TiO2 (anatase), (100) film at -1% biaxial strain, space group Imma by r²SCAN+rVV10 (remark: not checked against measurements) -> average Ti–ligand bond length 1.939 angstrom, minimum bond length around Ti 1.911 angstrom, effective co-ordination number of titanium 6, Δr_max(Ti) from the ideal site 0.02 angstrom, Δr_max(O) from the ideal site 0.01 angstrom
rutile cell of 8 TiO2 formula units in which silicon replaces 1 of the titanium atoms, (001) film at +2% biaxial strain, space group C2 by r²SCAN+rVV10 (remark: not checked against measurements) -> average Ti–ligand bond length 1.946 angstrom, minimum bond length around Ti 1.857 angstrom, effective co-ordination number of titanium 5.6, Δr_max(Ti) from the ideal site 0.18 angstrom, average Si–ligand bond length 1.773 angstrom, minimum bond length around Si 1.751 angstrom
α-PbO2-type TiO2 with 1 Bi and 1 Ta both substituting for Ti per 8 formula units, lowest arrangement found, stress-free, space group P1 by r²SCAN+rVV10 (remark: not checked against measurements; the α-PbO2-type cell is partly reconstructed; the α-PbO2-type cell's phonons weren't tested) -> average Ti–ligand bond length 1.938 angstrom, effective co-ordination number of titanium 5.4, average Ta–ligand bond length 2.039 angstrom, effective co-ordination number of tantalum 6.1, average Bi–ligand bond length 2.313 angstrom, effective co-ordination number of bismuth 6.3
rutile cell of 8 TiO2 formula units in which tin replaces 1 of the titanium atoms, (110) film clamped to the lattice of SnO2, space group Cm by r²SCAN+rVV10 (remark: not checked against measurements) -> average Ti–ligand bond length 1.940 angstrom, minimum bond length around Ti 1.750 angstrom, effective co-ordination number of titanium 4.9, Δr_max(Ti) from the ideal site 0.35 angstrom, average Sn–ligand bond length 2.088 angstrom, minimum bond length around Sn 2.072 angstrom
anatase TiO2 co-doped with 2 In on Ti and 2 F on O sites per 8 formula units, lowest arrangement found, stress-free, space group P-421m by r²SCAN+rVV10 (remark: not checked against measurements) -> average Ti–ligand bond length 1.939 angstrom, effective co-ordination number of titanium 5.9, average In–ligand bond length 2.104 angstrom, effective co-ordination number of indium 4.8
rutile TiO2/HfO2 (001) superlattice, 2 and 1 cation planes in turn, stress-free, space group P21/c by r²SCAN+rVV10 (remark: not checked against measurements; the rutile cell can't hold a distortion that may lower it; functionals give different space groups) -> average Ti–ligand bond length 1.962 angstrom, minimum bond length around Ti 1.929 angstrom, effective co-ordination number of titanium 5.9, Δr_max(Ti) from the ideal site 0.05 angstrom, average Hf–ligand bond length 2.070 angstrom, minimum bond length around Hf 2.065 angstrom
(Bi, F) co-doped rutile TiO2 with 1 Bi replacing Ti and 1 F replacing O in 8 formula units, lowest arrangement found, stress-free, space group Cm by r²SCAN+rVV10 (remark: not checked against measurements) -> average Ti–ligand bond length 1.927 angstrom, minimum bond length around Ti 1.793 angstrom, effective co-ordination number of titanium 5.3, Δr_max(Ti) from the ideal site 0.35 angstrom, average Bi–ligand bond length 2.278 angstrom, minimum bond length around Bi 2.252 angstrom
rutile-type TiO2 with 1 substitutional Mg on the Ti sublattice and 2 interstitial H per 8-formula-unit cell, lowest arrangement found, stress-free, space group Cm by r²SCAN+rVV10 (remark: not checked against measurements) -> average Ti–ligand bond length 1.943 angstrom, minimum bond length around Ti 1.841 angstrom, effective co-ordination number of titanium 5.6, Δr_max(Ti) from the ideal site 0.22 angstrom, average Mg–ligand bond length 2.046 angstrom, minimum bond length around Mg 2.005 angstrom
anatase TiO2 with 4 Al for Ti and 2 O vacancies in 16 formula units, lowest arrangement found, stress-free, space group P-1 by r²SCAN+rVV10 (remark: not checked against measurements; a lower form of the anatase cell exists) -> average Ti–ligand bond length 1.917 angstrom, effective co-ordination number of titanium 5.3, average Al–ligand bond length 1.837 angstrom, effective co-ordination number of aluminum 4.9
aluminum- and chlorine-doped TiO2 of the α-PbO2 type (2 Al in place of titanium and 2 Cl in place of oxygen in 8 formula units), lowest arrangement found, stress-free, space group P-1 by r²SCAN+rVV10 (remark: not checked against measurements; the α-PbO2-type cell is partly reconstructed; the α-PbO2-type cell's phonons weren't tested) -> average Ti–ligand bond length 1.919 angstrom, effective co-ordination number of titanium 4.7, average Al–ligand bond length 1.876 angstrom, effective co-ordination number of aluminum 5.1
rutile-structured TiO2 with 2 scandium substituted for titanium and 1 missing oxygen atom per 8 formula units, lowest arrangement found, (101) film clamped to the lattice of RuO2, space group P1 by r²SCAN+rVV10 (remark: not checked against measurements) -> average Ti–ligand bond length 1.901 angstrom, minimum bond length around Ti 1.758 angstrom, effective co-ordination number of titanium 5.2, Δr_max(Ti) from the ideal site 0.39 angstrom, average Sc–ligand bond length 2.080 angstrom, minimum bond length around Sc 2.041 angstrom
Y/V co-substituted anatase TiO2 with 1 Y and 1 V on the Ti sublattice per 8 f.u., lowest arrangement found, stress-free, space group Cm by r²SCAN+rVV10 (remark: not checked against measurements) -> average Ti–ligand bond length 1.937 angstrom, effective co-ordination number of titanium 5.7, average Y–ligand bond length 2.226 angstrom, effective co-ordination number of yttrium 5.8, average V–ligand bond length 1.790 angstrom, effective co-ordination number of vanadium 4.8
anatase-phase TiO2 in which 2 In and 1 Mo replace Ti atoms in a cell of 8 formula units, lowest arrangement found, stress-free, space group P1 by r²SCAN+rVV10 (remark: not checked against measurements) -> average Ti–ligand bond length 1.939 angstrom, minimum bond length around Ti 1.839 angstrom, effective co-ordination number of titanium 5.7, Δr_max(Ti) from the ideal site 0.33 angstrom, average In–ligand bond length 2.132 angstrom, minimum bond length around In 2.048 angstrom
anatase TiO2 with 1 Ti replaced by Sn in a supercell of 16 formula units, stress-free, space group P-4m2 by r²SCAN+rVV10 (remark: not checked against measurements) -> average Ti–ligand bond length 1.947 angstrom, effective co-ordination number of titanium 5.9, average Sn–ligand bond length 2.026 angstrom, effective co-ordination number of tin 6
α-PbO2 phase of TiO2 with 1 germanium in place of titanium per 8 formula units, stress-free, space group C2 by r²SCAN+rVV10 (remark: not checked against measurements; the α-PbO2-type cell's phonons weren't tested) -> average Ti–ligand bond length 1.941 angstrom, effective co-ordination number of titanium 5.6, average Ge–ligand bond length 1.899 angstrom, effective co-ordination number of germanium 5.9
brookite (TiO2)_8 cell with 1 O missing and 1 Zn occupying Ti positions, lowest arrangement found, stress-free, space group P1 by r²SCAN+rVV10 (remark: not checked against measurements; the brookite cell's phonons weren't tested) -> average Ti–ligand bond length 1.922 angstrom, effective co-ordination number of titanium 5.3, average Zn–ligand bond length 1.942 angstrom, effective co-ordination number of zinc 3.9
rutile-type TiO2 with 1 substitutional Y on the Ti sublattice and 1 interstitial H per 8-formula-unit cell, lowest arrangement found, stress-free, space group P1 by r²SCAN+rVV10 (remark: not checked against measurements) -> average Ti–ligand bond length 1.936 angstrom, minimum bond length around Ti 1.843 angstrom, effective co-ordination number of titanium 5.4, Δr_max(Ti) from the ideal site 0.28 angstrom, average Y–ligand bond length 2.208 angstrom, minimum bond length around Y 2.178 angstrom
(La, Na) co-doped Ruddlesden-Popper Sr2TiO4 (2 La and 2 Na on Sr sites per 4 formula units), lowest arrangement found, stress-free, space group Cmm2 by r²SCAN+rVV10 (remark: not checked against measurements) -> average Ti–ligand bond length 1.919 angstrom, minimum bond length around Ti 1.771 angstrom, effective co-ordination number of titanium 5.3, Δr_max(Ti) from the ideal site 0.25 angstrom, Δr_max(O) from the ideal site 0.22 angstrom
rutile-structured TiO2 with 2 yttrium substituted for titanium and 1 missing oxygen atom per 8 formula units, lowest arrangement found, (110) film at 0% biaxial strain, space group Imm2 by r²SCAN+rVV10 (remark: not checked against measurements; for one orientation of the dopants) -> average Ti–ligand bond length 1.905 angstrom, minimum bond length around Ti 1.763 angstrom, effective co-ordination number of titanium 4.9, Δr_max(Ti) from the ideal site 0.45 angstrom, average Y–ligand bond length 2.239 angstrom, minimum bond length around Y 2.201 angstrom
anatase TiO2 with 1 Ti replaced by Te in a supercell of 16 formula units, stress-free, space group C2 by r²SCAN+rVV10 (remark: not checked against measurements; functionals give different space groups) -> average Ti–ligand bond length 1.949 angstrom, minimum bond length around Ti 1.852 angstrom, effective co-ordination number of titanium 5.9, Δr_max(Ti) from the ideal site 0.11 angstrom, average Te–ligand bond length 2.066 angstrom, minimum bond length around Te 1.986 angstrom
8-formula-unit cell of brookite TiO2 with 3 Te substituted for Ti, one quasi-random cell, stress-free, space group P1 by r²SCAN+rVV10 (remark: not checked against measurements; the brookite cell's phonons weren't tested) -> average Ti–ligand bond length 1.942 angstrom, effective co-ordination number of titanium 5.6, average Te–ligand bond length 1.939 angstrom, effective co-ordination number of tellurium 3.5
rutile TiO2/SnO2 (001) superlattice, 7 and 1 cation planes in turn, stress-free, space group Pmna by r²SCAN+rVV10 (remark: not checked against measurements) -> average Ti–ligand bond length 1.954 angstrom, minimum bond length around Ti 1.899 angstrom, effective co-ordination number of titanium 5.9, Δr_max(Ti) from the ideal site 0.11 angstrom, average Sn–ligand bond length 2.047 angstrom, minimum bond length around Sn 2.037 angstrom
α-PbO2 phase of TiO2 with 1 hafnium in place of titanium per 8 formula units, stress-free, space group C2 by r²SCAN+rVV10 (remark: not checked against measurements; the α-PbO2-type cell's phonons weren't tested) -> average Ti–ligand bond length 1.942 angstrom, effective co-ordination number of titanium 5.5, average Hf–ligand bond length 2.060 angstrom, effective co-ordination number of hafnium 5.8
rutile TiO2, (101) film strained 50% of the way to the lattice of RuO2, space group P21/c by r²SCAN+rVV10 (remark: not checked against measurements) -> average Ti–ligand bond length 1.950 angstrom, minimum bond length around Ti 1.942 angstrom, effective co-ordination number of titanium 6, Δr_max(Ti) from the ideal site 0.00 angstrom, Δr_max(O) from the ideal site 0.03 angstrom
rutile TiO2 with 2 La for Ti and 1 O vacancy in 8 formula units, lowest arrangement found, (001) film at 0% biaxial strain, space group P1 by r²SCAN+rVV10 (remark: not checked against measurements; the rutile cell is partly reconstructed) -> average Ti–ligand bond length 1.895 angstrom, minimum bond length around Ti 1.730 angstrom, effective co-ordination number of titanium 4.8, Δr_max(Ti) from the ideal site 0.75 angstrom, average La–ligand bond length 2.414 angstrom, minimum bond length around La 2.313 angstrom
rutile TiO2/ZrO2 (001) superlattice, 3 and 3 cation planes in turn, stress-free, space group Amm2 by r²SCAN+rVV10 (remark: not checked against measurements) -> average Ti–ligand bond length 1.962 angstrom, minimum bond length around Ti 1.883 angstrom, effective co-ordination number of titanium 5.7, Δr_max(Ti) from the ideal site 0.17 angstrom, average Zr–ligand bond length 2.086 angstrom, minimum bond length around Zr 2.043 angstrom
rutile TiO2 supercell (8 formula units) with 1 Al and 1 Ta substituting for Ti atoms, lowest arrangement found, (110) film at -2% biaxial strain, space group Cm by r²SCAN+rVV10 (remark: not checked against measurements; for one orientation of the dopants) -> average Ti–ligand bond length 1.923 angstrom, minimum bond length around Ti 1.794 angstrom, effective co-ordination number of titanium 5.7, Δr_max(Ti) from the ideal site 0.23 angstrom, average Al–ligand bond length 1.897 angstrom, minimum bond length around Al 1.879 angstrom
rutile TiO2 with 2 Ti replaced by Ba and 2 oxygen vacancies in a supercell of 8 formula units, lowest arrangement found, stress-free, space group C2 by r²SCAN+rVV10 (remark: not checked against measurements; the rutile cell is probably only metastable; the rutile cell is partly reconstructed; functionals give different space groups; the structure is a saddle, not a minimum) -> average Ti–ligand bond length 1.876 angstrom, minimum bond length around Ti 1.776 angstrom, effective co-ordination number of titanium 4.4, Δr_max(Ti) from the ideal site 1.04 angstrom, average Ba–ligand bond length 2.680 angstrom, minimum bond length around Ba 2.579 angstrom
rutile TiO2 supercell (8 formula units) with 1 Ga and 1 P substituting for Ti atoms, lowest arrangement found, stress-free, space group Cm by r²SCAN+rVV10 (remark: not checked against measurements; functionals give different space groups) -> average Ti–ligand bond length 1.939 angstrom, minimum bond length around Ti 1.833 angstrom, effective co-ordination number of titanium 5.7, Δr_max(Ti) from the ideal site 0.11 angstrom, average P–ligand bond length 1.663 angstrom, minimum bond length around P 1.585 angstrom
anatase TiO2 with 2 Ti replaced by Ge in a supercell of 8 formula units, one quasi-random cell, stress-free, space group C2/m by r²SCAN+rVV10 (remark: not checked against measurements) -> average Ti–ligand bond length 1.943 angstrom, effective co-ordination number of titanium 6, average Ge–ligand bond length 1.894 angstrom, effective co-ordination number of germanium 6
anatase-phase TiO2 in which 1 N and 1 F replace O atoms in a cell of 8 formula units, lowest arrangement found, stress-free, space group Cmm2 by r²SCAN+rVV10 (remark: not checked against measurements) -> average Ti–ligand bond length 1.946 angstrom, effective co-ordination number of titanium 5.8
anatase TiO2 co-doped with 2 In on Ti and 2 Cl on O sites per 8 formula units, lowest arrangement found, stress-free, space group Cm by r²SCAN+rVV10 (remark: not checked against measurements; the anatase cell is probably only metastable) -> average Ti–ligand bond length 1.892 angstrom, effective co-ordination number of titanium 4.7, average In–ligand bond length 2.147 angstrom, effective co-ordination number of indium 4.7